Calculated properties

At the HSE06-D3(BJ)//r²SCAN+rVV10 level, the reaction O-H* + In(acac)3 → O-In(acac)2* + Hacac (first ligand exchange) on OH-covered wurtzite ZnO(0001) with 5.6 bridging OH groups per nm² (surface supercell of 1.08 nm²) (remark: r2SCAN+rVV10 missed its lab check on barriers; a higher saddle may lie on the way; the polar slab has an unscreened field) shows an overall activation energy, largest rise from any state to a later one, with desorption included of 2.04 eV.
At the BEEF-vdW on rescaled rev-vdW-DF2 geometries level, N diffusion toward the bulk at the Mo(100) surface (10.1 nitrogen adatoms per square nanometer (8 per cell), all left on the surface but the most weakly bound, which moves from its best buried site no deeper than 2.15 Å to its best site 2.15 to 4.3 Å deep) (remark: not checked against measurements) shows an overall barrier height excluding zero-point energy of 1.81 eV.